formula	symmetry	lab value	method	result
manganese tin chloride (MnSn2Cl6)	P42/mnm, #136	-	r2SCAN+U+rVV10	ΔHf -1.24 eV atom⁻¹
bismuth orthogermanate	I-43d, #220	C11 = 115.8 GPa (single crystal, 298 K), C12 = 27 GPa (single crystal, 298 K), C44 = 43.6 GPa (single crystal, 298 K)	r2SCAN	C11 120 GPa; C12 25.9 GPa; C44 44.0 GPa
potassium thallium scandium sulfide (KTlSc2S4)	P-6m2, #187	-	r2SCAN	cell volume per atom 23.1 A^3/atom
Y2Au3Al4Si	P-4m2	-	r2SCAN	imaginary part of the interband dielectric function at 0.5 eV 65; imaginary part of the interband dielectric function at 0.75 eV 43; imaginary part of the interband dielectric function at 1 eV 29; imaginary part of the interband dielectric function at 1.25 eV 22; imaginary part of the interband dielectric function at 1.5 eV 17; imaginary part of the interband dielectric function at 2 eV 18
Y3TiFe8	R3m	-	r2SCAN	cell volume per atom 15.8 A^3/atom
niobium nickel germanide (Nb3Ni4Ge4)	Immm, #71	-	r2SCAN	4d-projected electron count per Nb site in the occupied bands 4.4; occupied Nb 4d band center relative to the Fermi level -2.75 eV; 3d-projected electron count per Ni site in the occupied bands 8.9; occupied Ni 3d band center relative to the Fermi level -2.42 eV; 4s-projected electron count per Ge site in the occupied bands 1.3; occupied Ge 4s band center relative to the Fermi level -9.97 eV
manganese iron fluoride (MnFeF5)	C2/c, #15	-	r2SCAN+U	C46 2.0 GPa
GdPoI	Pmmn	-	r2SCAN+rVV10	mean atoms-in-molecules (AIM) charge on Gd 1.75 e; mean atoms-in-molecules (AIM) charge on Po -1.10 e; mean atoms-in-molecules (AIM) charge on I -0.65 e
zhangpeishanite (barium chlorofluoride)	-	-	GW (G0W0@r2SCAN)	theoretical minimum direct energy gap 8.62 eV; renormalisation factor Z at the valence-band maximum 0.81; quasiparticle weight at the conduction band minimum 0.87; theoretical band gap with SOC 8.58 eV; theoretical lowest direct energy gap with spin–orbit effects 8.58 eV
TiFe14Ge	Cmmm	-	r2SCAN	magnetic moment at the Ti site -1.01 μB; magnetic moment at the Ge site -0.08 μB
La3NiIr intermetallic	C2/m, #12	-	r2SCAN	imaginary part of the interband dielectric function at 0.5 eV 63; imaginary part of the interband dielectric function at 0.75 eV 46; imaginary part of the interband dielectric function at 1 eV 32; imaginary part of the interband dielectric function at 1.25 eV 26; imaginary part of the interband dielectric function at 1.5 eV 22; imaginary part of the interband dielectric function at 2 eV 17
Ca3Mn2CmO8	P4mm	-	r2SCAN+U	Fermi-level DOS projected onto Ca 3d orbitals (per eV per Ca atom) 0.004; Fermi-level DOS projected onto Mn 3d orbitals (per eV per Mn atom) 0.22; curium 6d projected DOS at the Fermi energy per eV per curium atom 0.004; curium 5f projected DOS at the Fermi energy per eV per curium atom 0.005; Fermi-level DOS projected onto O 2p orbitals (per eV per O atom) 0.033